Calculated properties

According to SevenNet-l3i5 (machine-learned potential), Li12Bi3Sb [Imm2] has an atomic volume of 20.9 Å3/atom.